DFT results

BEEF-vdW predicts that a neutral Sr monovacancy (site 1 of 2) in Sr3HfAl2O9 (strontium hafnium aluminum oxide) [P-3m1] (45 atoms per supercell, pure elements as reference) (remark: doubtful: it includes the strain energy of another functional's geometry) has a defect formation energy of 9.0 eV.
HSE06 hybrid DFT predicts that a neutral Pt monovacancy in Sc3Pt2Zn9 intermetallic [C2/m] (28 atoms per supercell, pure elements as reference) (remark: doubtful: it includes the strain energy of another functional's geometry) has a defect formation energy of 3.1 eV.
DFT (PBEsol) gives neutral Mg on the Au site (site 3 of 5) in MgMnAu14 intermetallic [P4/mmm] (32 atoms per supercell, pure elements as reference) a defect formation energy of -1.6 eV.
rVV10 gives a neutral native Ca interstitial in CaPS3 [R-3] (40 atoms per supercell, pure elements as reference) a defect formation energy of -1.0 eV.
PET-MAD-S 1.6 (machine-learned potential) gives a neutral S monovacancy (site 3 of 4) in ZrTaMo2S8 (zirconium tantalum molybdenum sulfide) [P-6m2] (36 atoms per supercell, pure elements as reference) (remark: doubtful: it includes the strain energy of another functional's geometry) a defect formation energy of 3.1 eV.
r²SCAN+D3(BJ)-ATM predicts that a neutral Si monovacancy (site 2 of 5) in ordered MoGe0.75Si1.25 [P4mm] (48 atoms per supercell, pure elements as reference) has a defect formation energy of 2.3 eV.
DFT (PBEsol) gives neutral Cu on the Zn site (site 1 of 3) in Y2Cu3Zn4Al intermetallic [P-4m2] (40 atoms per supercell, pure elements as reference) (remark: doubtful: it relaxed to a cell whose proportions differ from the given one's by over 8%) a defect formation energy of 0.3 eV.
PBEsol+D3(BJ) predicts that a neutral Sb monovacancy in InAl4P4Sb [R3m] (40 atoms per supercell, pure elements as reference) (remark: doubtful: it includes the strain energy of another functional's geometry) has a defect formation energy of 2.7 eV.
r2SCAN meta-GGA gives a neutral native Br interstitial in Rb4AuBr3 (rubidium gold bromide) [Cmmm] (32 atoms per supercell, pure elements as reference) a defect formation energy of -1.6 eV.
HSE06 hybrid DFT predicts that a neutral Ba monovacancy in NaBaAgSnS4 [I-4] (32 atoms per supercell, pure elements as reference) (remark: doubtful: it includes the strain energy of another functional's geometry) has a defect formation energy of 7.0 eV.
PET-OMat-S (machine-learned potential) predicts that neutral As on the P site (site 2 of 2) in In3PAsSb [Pmm2] (24 atoms per supercell, pure elements as reference) has a defect formation energy of -0.1 eV.
rVV10 predicts that a neutral F interstitial in TiPt3Se8 [P-3m1] (36-atom cell, from the pure elements) has a defect formation energy of -2.2 eV.
DFT (PBEsol) gives a neutral S monovacancy (next to 4 Hg) in Hg3Zn3S2Se4 [P3m1] (48 atoms per supercell, pure elements as reference) a defect formation energy of 1.3 eV.
optB88-vdW predicts that a neutral N monovacancy (site 3 of 3) in Hf3CN2 [P4/mmm] (48 atoms per supercell, pure elements as reference) (remark: doubtful: it includes the strain energy of another functional's geometry) has a defect formation energy of 4.3 eV.
r2SCAN meta-GGA predicts that neutral Ge on the Cd site in Cu2CdGeSe4 [Pc] (32 atoms per supercell, pure elements as reference) has a defect formation energy of 1.9 eV.
DFT (PBEsol) gives a neutral P vacancy in CaCdPH [P63mc] (32-atom cell, from the pure elements) (remark: doubtful) a defect formation energy of 2.5 eV.